Computed values

crystal, space group, system, theory, remark, result
gaseous Mo(NtBu)2H(StBu), -, -, PBE0-D3(BJ), -, dipole moment 2.43 D; HOMO energy -6.73 eV; calculated HOMO-LUMO gap 5.00 eV; zero-point energy 1009.1 kJ/mol; standard entropy at 298 K 647 J/(mol K); harmonic wavenumber of the strongest infrared band 1270 cm-1
CoH(PF2)(PF3)2* → CoH(PF3)2* + PF2* on Al/Co-terminated CoAl(110), -, -, r2SCAN+rVV10//rev-vdW-DF2, the same calculation in rev-vdW-DF2 missed its lab check; the program warned about an electronic state; the slab's lower magnetic state isn't used, activation barrier from the adsorbed reactant 0.73 eV
a-Al2O3 functionalized with OH at 7.2 groups/nm², -, "Ga atom (bonded to 3 C, and to O of the surface) of intact adsorbed GaEt3, surface concentration Γ = 0.90 nm⁻²", PBEsol ΔSCF on r2SCAN+rVV10 geometries, "not checked against measurements; one small patch, and a learned potential made the glass; the surface is metastable, as it has a lower form", core-level Ga 2p3/2 binding-energy shift (relative to Ga bonded to 3 C in gaseous GaEt3) -1.80 eV
amorphous InGaZnO4 (a-InGaZnO4), -, "O atom (neighbours Zn at 1.93 Å (which has 4 O), Zn at 2.04 Å (4 O), Zn at 2.09 Å (5 O), In at 2.13 Å (5 O); 2.58 Å from the defect) at an O vacancy holding one H (charge +1; as H on metal; the missing O was bonded to 2 In, 1 Ga and 1 Zn; nearest metals Ga at 2.0 Å, In at 2.3 Å, Zn at 2.3 Å, In at 2.4 Å and Zn at 3.3 Å)", HSE06 on r2SCAN geometries, "such values missed their lab check; a learned potential made the glass; the sign means little, as η is near 1", quadrupole coupling C_Q of ¹⁷O 1.82 MHz; field-gradient asymmetry η 0.91
NEtMe2 adsorbed on bare Cu(111), -, "coverage 1.14 per nm², intact", r2SCAN+rVV10, -, net Bader charge on the adsorbate 0.03 e; work function change on adsorption -1.32 eV
Os, "P63/mmc, no. 194", substitutional W, optB86b-vdW on r2SCAN geometries, not checked against measurements, solution energy (against bulk W) -0.36 eV
amorphous Ga2O3, -, "Ga atom (bonded to 4 O; 3.50 Å from the defect) at an O vacancy holding one H (charge +1; as H on metal; the missing O was bonded to 3 Ga; nearest metals Ga at 1.7 Å, Ga at 2.5 Å, Ga at 2.6 Å, Ga at 3.6 Å and Ga at 3.6 Å)", r²SCAN, "not checked against measurements; a learned potential made the glass; includes a lasting rearrangement of the glass; without the cell's charged background, about 0.2 eV higher per unit of positive charge; with the core hole its sign may differ", initial-state Ga 1s binding-energy shift (relative to its element's mean in the defect-free film) 0.08 eV; initial-state Ga 1s binding-energy shift (relative to the same atom without the defect) 0.18 eV
gaseous Hf(NMe2)⁺, -, "singlet, cation of: (dimethylamido)hafnium", ωB97X-D3(BJ), -, zero-point energy 2.233 eV
gas-phase DEA pathway from NI2 to I plus a NI⁻ ion consisting of weakly bound subunits, -, -, r2SCAN-D4//ωB97X-D3(BJ), not checked against measurements, thermochemical threshold energy at 0 K -0.08 eV
Nb, "Im-3m, no. 229", "freestanding [111]-oriented nanowire, 0.49 nm in diameter,, temperature 300 K, axial current flow, 3 atoms in the 1D unit cell", PBEsol on rescaled r2SCAN geometries, not checked against measurements; functionals differ widely on its moments, ballistic conductance (Fermi level shifted by -0.2 eV) 3.69 G₀; ballistic conductance (Fermi level shifted by -0.1 eV) 3.13 G₀; ballistic conductance (Fermi level shifted by +0.1 eV) 4.79 G₀; ballistic conductance (Fermi level shifted by +0.2 eV) 3.32 G₀
Ta at the (11-22)[1-100] symmetric tilt grain boundary in hcp Ru, -, 1.06 solute atoms per nm², r²SCAN, this method missed its lab check, segregation energy from its most stable site in bulk Ru (negative if bound) (most stable site) -0.34 eV
amorphous SiO2 with 4.1×10¹⁴ OH/cm², -, "reaction O-H* + SiCl4 → O-SiCl3* + HCl (first ligand exchange), in-plane supercell area 1.45 nm²", transition-state theory on ωB97M-V//r2SCAN+rVV10, r2SCAN+rVV10 missed its lab check on barriers; one patch of a glass that a learned potential made, "log10 of the rate of crossing the barrier in s⁻¹ (from the gas at 1 Torr, per free site, 100 °C) -7.6; log10 of the rate of crossing the barrier in s⁻¹ (from the gas at 1 Torr, per free site, 200 °C) -6.0; log10 of the rate of crossing the barrier in s⁻¹ (from the gas at 1 Torr, per free site, 300 °C) -4.9; log10 of the rate of crossing the barrier in s⁻¹ (from the gas at 1 Torr, per free site, 400 °C) -4.1; log10 of the rate constant of crossing the barrier in s⁻¹ (from the adsorbed state, 100 °C) -4.7; log10 of the rate constant of crossing the barrier in s⁻¹ (from the adsorbed state, 200 °C) -1.4"